Simulation summary

r2SCAN+rVV10 predicts that a-(HfO₂)₀.₆₈₂(Al₂O₃)₀.₀₉₁(ZrO₂)₀.₁₈₂(Ta₂O₅)₀.₀₄₅ (remark: a learned potential made the glass; this method failed its lab check; its conductivities tend to be low) has a Allen-Feldman thermal conductivity (100 K) of 0.394 W/(m K), a Allen-Feldman thermal conductivity (150 K) of 0.559 W/(m K), a Allen-Feldman thermal conductivity (200 K) of 0.686 W/(m K), a Allen-Feldman thermal conductivity (250 K) of 0.780 W/(m K), a Allen-Feldman thermal conductivity (400 K) of 0.936 W/(m K) and a Allen-Feldman thermal conductivity (500 K) of 0.985 W/(m K).
r2SCAN+rVV10 gives a-(SiO₂)₀.₇₈₈(Na₂O)₀.₂₁₂ (remark: a learned potential made the glass; this method failed its lab check; its conductivities tend to be low) a Allen-Feldman thermal conductivity (100 K) of 0.435 W/(m K), a Allen-Feldman thermal conductivity (150 K) of 0.581 W/(m K), a Allen-Feldman thermal conductivity (200 K) of 0.679 W/(m K), a Allen-Feldman thermal conductivity (250 K) of 0.748 W/(m K), a Allen-Feldman thermal conductivity (400 K) of 0.872 W/(m K) and a Allen-Feldman thermal conductivity (500 K) of 0.918 W/(m K).
r2SCAN+rVV10 predicts that a-As₃₉Te₉Se₅₂ (at.%) (remark: a learned potential made the glass; this method failed its lab check; its conductivities tend to be low) has a Allen-Feldman thermal conductivity (600 K) of 0.151 W/(m K).
r2SCAN+rVV10 gives melt-quenched amorphous indium zinc gallium tin oxide (In₀.₆₄Zn₀.₂₁Ga₀.₀₉Sn₀.₀₆O₁.₄₂₅) (remark: a learned potential made the glass; this method failed its lab check; its conductivities tend to be low) a Allen-Feldman thermal conductivity (100 K) of 0.465 W/(m K), a Allen-Feldman thermal conductivity (150 K) of 0.609 W/(m K), a Allen-Feldman thermal conductivity (200 K) of 0.706 W/(m K), a Allen-Feldman thermal conductivity (250 K) of 0.772 W/(m K), a Allen-Feldman thermal conductivity (400 K) of 0.870 W/(m K) and a Allen-Feldman thermal conductivity (500 K) of 0.898 W/(m K).
r2SCAN+rVV10 gives a-Ge₄₄Te₁₂Se₄₄ (at.%) (remark: a learned potential made the glass; this method failed its lab check; its conductivities tend to be low) a Allen-Feldman thermal conductivity (100 K) of 0.156 W/(m K), a Allen-Feldman thermal conductivity (150 K) of 0.166 W/(m K), a Allen-Feldman thermal conductivity (200 K) of 0.170 W/(m K), a Allen-Feldman thermal conductivity (250 K) of 0.173 W/(m K), a Allen-Feldman thermal conductivity (400 K) of 0.175 W/(m K) and a Allen-Feldman thermal conductivity (500 K) of 0.176 W/(m K).
r2SCAN+rVV10 predicts that amorphous C29N25H23Si23 at 2.001 g/cm³ (remark: a learned potential made the glass; this method failed its lab check; its conductivities tend to be low) has a Allen-Feldman thermal conductivity (600 K) of 0.931 W/(m K).
r2SCAN+rVV10 predicts that a-(SiO₂)₀.₆₅₆(GeO₂)₀.₃₁₈(P₂O₅)₀.₀₂₆ (remark: a learned potential made the glass; the cells have voids; this method failed its lab check; its conductivities tend to be low) has a Allen-Feldman thermal conductivity (600 K) of 0.865 W/(m K).
r2SCAN+rVV10 predicts that a-(Bi₂O₃)₀.₅₈(Nb₂O₅)₀.₄₂ (remark: a learned potential made the glass; this method failed its lab check; its conductivities tend to be low) has a Allen-Feldman thermal conductivity (100 K) of 0.297 W/(m K), a Allen-Feldman thermal conductivity (150 K) of 0.401 W/(m K), a Allen-Feldman thermal conductivity (200 K) of 0.478 W/(m K), a Allen-Feldman thermal conductivity (250 K) of 0.534 W/(m K), a Allen-Feldman thermal conductivity (400 K) of 0.624 W/(m K) and a Allen-Feldman thermal conductivity (500 K) of 0.653 W/(m K).
r2SCAN+rVV10 gives amorphous 12.2Y₂O₃·22Al₂O₃·65.8SiO₂ (remark: a learned potential made the glass; this method failed its lab check; its conductivities tend to be low) a Allen-Feldman thermal conductivity (100 K) of 0.427 W/(m K), a Allen-Feldman thermal conductivity (150 K) of 0.601 W/(m K), a Allen-Feldman thermal conductivity (200 K) of 0.723 W/(m K), a Allen-Feldman thermal conductivity (250 K) of 0.810 W/(m K), a Allen-Feldman thermal conductivity (400 K) of 0.962 W/(m K) and a Allen-Feldman thermal conductivity (500 K) of 1.02 W/(m K).
r2SCAN+rVV10 predicts that amorphous 20Na₂O·80SiO₂ (remark: a learned potential made the glass; this method failed its lab check; its conductivities tend to be low) has a Allen-Feldman thermal conductivity (600 K) of 0.915 W/(m K).
r2SCAN+rVV10 gives a-(Bi₂O₃)₀.₁₆₃(TiO₂)₀.₀₈₁(TeO₂)₀.₇₅₆ (remark: a learned potential made the glass; this method failed its lab check; its conductivities tend to be low) a Allen-Feldman thermal conductivity (600 K) of 0.549 W/(m K).
r2SCAN+rVV10 gives a-(SiO₂)₀.₇₆₂(CaO)₀.₁₈(Y₂O₃)₀.₀₅₈ (remark: a learned potential made the glass; this method failed its lab check; its conductivities tend to be low) a Allen-Feldman thermal conductivity (100 K) of 0.417 W/(m K), a Allen-Feldman thermal conductivity (150 K) of 0.563 W/(m K), a Allen-Feldman thermal conductivity (200 K) of 0.661 W/(m K), a Allen-Feldman thermal conductivity (250 K) of 0.731 W/(m K), a Allen-Feldman thermal conductivity (400 K) of 0.854 W/(m K) and a Allen-Feldman thermal conductivity (500 K) of 0.900 W/(m K).
r2SCAN+rVV10 gives a-B₄₀C₅₅H₅ (mass density 2.449 g cm⁻³) (remark: a learned potential made the glass; this method failed its lab check; its conductivities tend to be low) a Allen-Feldman thermal conductivity (600 K) of 2.50 W/(m K).
r2SCAN+rVV10 gives a-Hf₀.₅₄Zr₀.₄₆O₁.₁₅N₀.₅₇ (remark: a learned potential made the glass; this method failed its lab check; its conductivities tend to be low) a Allen-Feldman thermal conductivity (100 K) of 0.418 W/(m K), a Allen-Feldman thermal conductivity (150 K) of 0.579 W/(m K), a Allen-Feldman thermal conductivity (200 K) of 0.699 W/(m K), a Allen-Feldman thermal conductivity (250 K) of 0.786 W/(m K), a Allen-Feldman thermal conductivity (400 K) of 0.926 W/(m K) and a Allen-Feldman thermal conductivity (500 K) of 0.970 W/(m K).
r2SCAN+rVV10 predicts that a-Ge₁₉Te₈₁ (at.%) (remark: a learned potential made the glass; this method failed its lab check; its conductivities tend to be low) has a Allen-Feldman thermal conductivity (600 K) of 0.131 W/(m K).
r2SCAN+rVV10 gives amorphous Sn52In38Si10 oxide (remark: a learned potential made the glass; this method failed its lab check; its conductivities tend to be low) a Allen-Feldman thermal conductivity (100 K) of 0.407 W/(m K), a Allen-Feldman thermal conductivity (150 K) of 0.538 W/(m K), a Allen-Feldman thermal conductivity (200 K) of 0.628 W/(m K), a Allen-Feldman thermal conductivity (250 K) of 0.691 W/(m K), a Allen-Feldman thermal conductivity (400 K) of 0.789 W/(m K) and a Allen-Feldman thermal conductivity (500 K) of 0.819 W/(m K).
r2SCAN+rVV10 gives a-(SiO₂)₀.₇₃₄(B₂O₃)₀.₂₆₆ (remark: a learned potential made the glass; the cells have voids; this method failed its lab check; its conductivities tend to be low) a Allen-Feldman thermal conductivity (100 K) of 0.377 W/(m K), a Allen-Feldman thermal conductivity (150 K) of 0.516 W/(m K), a Allen-Feldman thermal conductivity (200 K) of 0.618 W/(m K), a Allen-Feldman thermal conductivity (250 K) of 0.694 W/(m K), a Allen-Feldman thermal conductivity (400 K) of 0.841 W/(m K) and a Allen-Feldman thermal conductivity (500 K) of 0.900 W/(m K).
r2SCAN+rVV10 gives a-Si₀.₆La₀.₂₄Al₀.₁₆O₀.₅₇N₀.₈₂ (remark: a learned potential made the glass; this method failed its lab check; its conductivities tend to be low) a Allen-Feldman thermal conductivity (100 K) of 0.347 W/(m K), a Allen-Feldman thermal conductivity (150 K) of 0.521 W/(m K), a Allen-Feldman thermal conductivity (200 K) of 0.653 W/(m K), a Allen-Feldman thermal conductivity (250 K) of 0.752 W/(m K), a Allen-Feldman thermal conductivity (400 K) of 0.924 W/(m K) and a Allen-Feldman thermal conductivity (500 K) of 0.984 W/(m K).
r2SCAN+rVV10 gives a-(Ta₂O₅)₀.₃₅₁(GeO₂)₀.₆₄₉ (remark: a learned potential made the glass; this method failed its lab check; its conductivities tend to be low) a Allen-Feldman thermal conductivity (600 K) of 0.688 W/(m K).
r2SCAN+rVV10 gives a-(ZnO)₀.₆₉₉(Al₂O₃)₀.₀₇₅(SiO₂)₀.₁₄(SnO₂)₀.₀₈₆ (remark: a learned potential made the glass; this method failed its lab check; its conductivities tend to be low) a Allen-Feldman thermal conductivity (100 K) of 0.428 W/(m K), a Allen-Feldman thermal conductivity (150 K) of 0.555 W/(m K), a Allen-Feldman thermal conductivity (200 K) of 0.638 W/(m K), a Allen-Feldman thermal conductivity (250 K) of 0.694 W/(m K), a Allen-Feldman thermal conductivity (400 K) of 0.783 W/(m K) and a Allen-Feldman thermal conductivity (500 K) of 0.810 W/(m K).
r2SCAN+rVV10 gives amorphous La52Al48 oxynitride with 18% N (remark: a learned potential made the glass; this method failed its lab check; its conductivities tend to be low) a Allen-Feldman thermal conductivity (600 K) of 0.860 W/(m K).
r2SCAN+rVV10 predicts that a-SiO₂–SrO (92 mol% SiO₂, 8 mol% SrO) (remark: a learned potential made the glass; this method failed its lab check; its conductivities tend to be low) has a Allen-Feldman thermal conductivity (100 K) of 0.444 W/(m K), a Allen-Feldman thermal conductivity (150 K) of 0.613 W/(m K), a Allen-Feldman thermal conductivity (200 K) of 0.731 W/(m K), a Allen-Feldman thermal conductivity (250 K) of 0.817 W/(m K), a Allen-Feldman thermal conductivity (400 K) of 0.973 W/(m K) and a Allen-Feldman thermal conductivity (500 K) of 1.03 W/(m K).
r2SCAN+rVV10 predicts that a-(La₂O₃)₀.₄₁₈(TiO₂)₀.₅₈₂ (remark: a learned potential made the glass; this method failed its lab check; its conductivities tend to be low) has a Allen-Feldman thermal conductivity (600 K) of 0.895 W/(m K).
r2SCAN+rVV10 predicts that amorphous Si28Sb14Ge12Se46 (remark: a learned potential made the glass; this method failed its lab check; its conductivities tend to be low) has a Allen-Feldman thermal conductivity (100 K) of 0.137 W/(m K), a Allen-Feldman thermal conductivity (150 K) of 0.148 W/(m K), a Allen-Feldman thermal conductivity (200 K) of 0.154 W/(m K), a Allen-Feldman thermal conductivity (250 K) of 0.157 W/(m K), a Allen-Feldman thermal conductivity (400 K) of 0.161 W/(m K) and a Allen-Feldman thermal conductivity (500 K) of 0.162 W/(m K).
r2SCAN+rVV10 predicts that amorphous As33Ga12Se31Te24 (remark: a learned potential made the glass; this method failed its lab check; its conductivities tend to be low) has a Allen-Feldman thermal conductivity (600 K) of 0.147 W/(m K).
r2SCAN+rVV10 gives a-SiO₁.₂₉N₀.₄₈ (remark: a learned potential made the glass; this method failed its lab check; its conductivities tend to be low) a Allen-Feldman thermal conductivity (100 K) of 0.442 W/(m K), a Allen-Feldman thermal conductivity (150 K) of 0.661 W/(m K), a Allen-Feldman thermal conductivity (200 K) of 0.821 W/(m K), a Allen-Feldman thermal conductivity (250 K) of 0.941 W/(m K), a Allen-Feldman thermal conductivity (400 K) of 1.16 W/(m K) and a Allen-Feldman thermal conductivity (500 K) of 1.24 W/(m K).
r2SCAN+rVV10 predicts that a-Si₀.₆₆Al₀.₃₄O₁.₀₁N₀.₅₅ (remark: a learned potential made the glass; this method failed its lab check; its conductivities tend to be low) has a Allen-Feldman thermal conductivity (100 K) of 0.471 W/(m K), a Allen-Feldman thermal conductivity (150 K) of 0.723 W/(m K), a Allen-Feldman thermal conductivity (200 K) of 0.910 W/(m K), a Allen-Feldman thermal conductivity (250 K) of 1.05 W/(m K), a Allen-Feldman thermal conductivity (400 K) of 1.30 W/(m K) and a Allen-Feldman thermal conductivity (500 K) of 1.38 W/(m K).
r2SCAN+rVV10 predicts that a-HfO₂–SiO₂–Al₂O₃ (87.2 mol% HfO₂, 10.3 mol% SiO₂, 2.6 mol% Al₂O₃) (remark: a learned potential made the glass; this method failed its lab check; its conductivities tend to be low) has a Allen-Feldman thermal conductivity (600 K) of 0.953 W/(m K).
r2SCAN+rVV10 predicts that a-(Ta₂O₅)₀.₃₉₉(TiO₂)₀.₆₀₁ (remark: a learned potential made the glass; this method failed its lab check; its conductivities tend to be low) has a Allen-Feldman thermal conductivity (600 K) of 0.957 W/(m K).
r2SCAN+rVV10 gives amorphous La73Y18Ba9 oxide (remark: a learned potential made the glass; this method failed its lab check; its conductivities tend to be low) a Allen-Feldman thermal conductivity (600 K) of 0.760 W/(m K).
r2SCAN+rVV10 predicts that a-Ge₄₂P₈Te₁₉Se₃₁ (at.%) (remark: a learned potential made the glass; this method failed its lab check; its conductivities tend to be low) has a Allen-Feldman thermal conductivity (600 K) of 0.172 W/(m K).
r2SCAN+rVV10 predicts that a-(Al₂O₃)₀.₃₆₁(HfO₂)₀.₃₉₅(SiO₂)₀.₂₄₅ (remark: a learned potential made the glass; this method failed its lab check; its conductivities tend to be low) has a Allen-Feldman thermal conductivity (600 K) of 1.12 W/(m K).